Calculated properties

Q: What does PBEsol give for the close-packed B-type step (triangular microfacet) on the N-terminated (111) surface of titanium nitride (TiN) (Fm-3m) (unreconstructed, one layer high, from the vicinal (553) surface with terraces 11.2 Å wide, second lowest-energy edge termination in PBEsol at midway chemical potentials, whose least coordinated atom is N with 2 neighbours, with 0.33 more N atoms per period than the crystal and its terraces would have)?
A: The number of extra broken bonds per step period relative to the terraces (2.53 Å cutoff) is 2, the period along the step edge is 2.98 Å and the height difference between adjacent terraces is 2.43 Å.